| compound | space group | case | method | result |
|---|---|---|---|---|
| BaCa2SeO6 | R-3 | -2% biaxial strain in the (0001) plane | PET-OMat-S (machine-learned potential) | energy relative to the unstrained structure 8.782 meV/atom; mean in-plane normal stress in the tension-positive convention -5.043 GPa |
| Ca3SnSe4 | P4/mmm | -2.4% biaxial strain in the (001) plane | AM05 | energy relative to the unstrained structure 13.93 meV/atom; mean in-plane normal stress in the tension-positive convention -3.784 GPa |
| L10 NiFe | P4/mmm | +2.4% shear strain between [001] and [100] | EAM (force field) | energy relative to the unstrained structure 2.077 meV/atom; tangential stress 2.442 GPa |
| In2Ga3As2Sb3 | R3m | -1% biaxial strain in the (10-10) plane | hybrid DFT (HSE06) | energy relative to the unstrained structure 2.184 meV/atom; mean in-plane normal stress in the tension-positive convention -1.215 GPa |